Computed values

GeAsSe in Pnna, carriers: electrons by HSE06 → electron mass in HSE06, in the lightest direction 0.49 mₑ, electron mass in HSE06, in the heaviest direction 0.51 mₑ, assured density-of-states mass of the electrons in HSE06 1.19 mₑ, complexity factor of the electrons in HSE06 4.1, assured complexity factor of the electrons in HSE06 3.7, least vertical distance from the electrons' band to the next, near its edge, in HSE06 0.03 eV
orthorhombic HgGeS in Pmn2₁, #31, carriers: electrons by HSE06 → electron mass in HSE06, in the lightest direction 0.04 mₑ, electron mass in HSE06, in the heaviest direction 0.07 mₑ, assured density-of-states mass of the electrons in HSE06 0.05 mₑ, complexity factor of the electrons in HSE06 0.9, assured complexity factor of the electrons in HSE06 0.9, least vertical distance from the electrons' band to the next, near its edge, in HSE06 1.57 eV
triclinic SnHgF₆ in P-1, #2, carriers: electrons by HSE06 → electron mass in HSE06, in the lightest direction 0.41 mₑ, electron mass in HSE06, in the heaviest direction 0.45 mₑ, density-of-states mass of the electrons in HSE06 0.42 mₑ, assured density-of-states mass of the electrons in HSE06 0.42 mₑ, complexity factor of the electrons in HSE06 1, assured complexity factor of the electrons in HSE06 1
rhombohedral Zn₂CuLuTe₃Se in R3m, #160, carriers: electrons by HSE06 → electron mass in HSE06, in the lightest direction 0.36 mₑ, electron mass in HSE06, in the heaviest direction 4.54 mₑ, assured density-of-states mass of the electrons in HSE06 1.99 mₑ, complexity factor of the electrons in HSE06 7.4, assured complexity factor of the electrons in HSE06 7.4, least vertical distance from the electrons' band to the next, near its edge, in HSE06 1.35 eV
trigonal CuSi₂P₃ in P3₁, #144, carriers: electrons by HSE06 → electron mass in HSE06, in the lightest direction 0.25 mₑ, electron mass in HSE06, in the heaviest direction 0.49 mₑ, assured density-of-states mass of the electrons in HSE06 1.56 mₑ, complexity factor of the electrons in HSE06 8.6, assured complexity factor of the electrons in HSE06 8.6, least vertical distance from the electrons' band to the next, near its edge, in HSE06 0.01 eV
InAsSe3 in C2/m, carriers: electrons by HSE06 → electron mass in HSE06, in the lightest direction 0.12 mₑ, electron mass in HSE06, in the heaviest direction 0.91 mₑ, assured density-of-states mass of the electrons in HSE06 0.36 mₑ, complexity factor of the electrons in HSE06 1.7, assured complexity factor of the electrons in HSE06 1.4, least vertical distance from the electrons' band to the next, near its edge, in HSE06 0.26 eV
monoclinic GaCdF₅ in C2/c, #15, carriers: electrons by HSE06 → electron mass in HSE06, in the lightest direction 0.45 mₑ, electron mass in HSE06, in the heaviest direction 0.47 mₑ, assured density-of-states mass of the electrons in HSE06 0.46 mₑ, complexity factor of the electrons in HSE06 1, assured complexity factor of the electrons in HSE06 1, least vertical distance from the electrons' band to the next, near its edge, in HSE06, up to 5 eV 3.31 eV
orthorhombic GeSe, carriers: electrons by HSE06 → electron mass in HSE06, in the lightest direction 0.06 mₑ, electron mass in HSE06, in the heaviest direction 0.62 mₑ, assured density-of-states mass of the electrons in HSE06 0.15 mₑ, complexity factor of the electrons in HSE06 1.6, assured complexity factor of the electrons in HSE06 1.6, least vertical distance from the electrons' band to the next, near its edge, in HSE06 0.92 eV